First-principles data

Formula	Symmetry	Case	Method	Remark	Result	experiment
YNiSi	I4₁md	neutral Ni monovacancy (V_Ni), vs. pure elements, 30 atoms/cell	HSE06	doubtful: it includes the strain energy of another functional's geometry	E_f 1.7 eV	-
TiV₃	Cmcm	-	MEAM (force field)	doubtful: it relaxed to a cell whose proportions differ from the given one's by over 8%	volume per atom 15 Å^3/atom	-
SnWMoS₆	Cm	-	HISS+SOC	-	conduction-band effective mass 0.94 m_0	-
GaAl₂N₃	I4̄m2	neutral N monovacancy (V_N) (next to 4 Al), vs. pure elements, 54 atoms/cell	r2SCAN+D3(BJ)	doubtful: it includes the strain energy of another functional's geometry	E_f 6.7 eV	-
Sn4SeS3	P1	-	r2SCAN+rVV10	-	ρ_calc 5.318 g/cm³; mean NN distance 2.630 angstrom; a-axis lattice constant 7.505 angstrom; b lattice parameter 7.507 angstrom; cell length c 8.071 angstrom; mean S–neighbor distance (3 nearest neighbors) 2.647 angstrom	-
Y₂Cu₈AlGa₃	P4̄m2	-	LDA	-	density of electronic states g(E) within roughly 0.4 eV on either side of the Fermi level 0.337 states/eV per atom	-
reidite (zirconium(IV) silicate)	I4₁/a	-	HSE06	-	a-axis lattice constant 4.728 angstrom; cell length c 10.49 angstrom	a = 4.73, c = 10.48 Å (scheelite-type, high-pressure phase)
YHBrI	P6₃mc	Se replacing Br (Se_Br), 1 in every 8 substituted	HSE06+D3(BJ)	-	computed energy of the lowest unoccupied state relative to the highest occupied state 0.432 eV	-
Sn2TiO4	P42/mbc	Pt substituting for Sn, 1 in 8	vdW-DF-C09	-	substitution energy E_sub 4.4 eV	-
K5AuO2Te	P4/mmm	-	BLYP	-	computed largest spacing between adjacent energy levels near the Fermi level 1.452 eV; computed energy of the lowest unoccupied state relative to the highest occupied state 1.452 eV	-
La3ZnAl3Si2	P-62m	(10-10) surface, 12.5 Å film	mBEEF	-	density of electronic states g(E) within roughly 0.2 eV on either side of the Fermi level 0.312 states/eV per atom	-
NbMoS₄	Pmmn	-	HSE06+D3(BJ)	doubtful: it includes the strain energy of another functional's geometry	E_f -1.1 eV/atom	-
Ti2SnN	-	(11-20) film, about 8 Å thick (on the ordered crystal's own axes), with Si for the outermost Sn	PBEsol	-	WF 3.6 eV	-
columbium	Cccm	(001) face, 14.4 Å thin film	HSE12s+SOC	-	WF 4.7 eV	Nb (bcc, Im-3m): work function 4.02 eV (single crystal, (001) face)
Ti3Cu4Al	Pmm2	Ni substituting for Cu (site 3 of 3), 1 in 16	r2SCAN	-	a-axis lattice constant 3.027 angstrom; b lattice parameter 6.186 angstrom; cell length c 5.887 angstrom; average of the 14 shortest interatomic distances from the doping site 2.760 angstrom; relative change in volume per atom -0.283 %	-
CdZn₄O₅	I4̄m2	Cu replacing Zn (Cu_Zn) (site 1 of 2), 1 in every 20 substituted	PBEsol	-	computed energy of the lowest unoccupied state relative to the highest occupied state 0.000 eV	-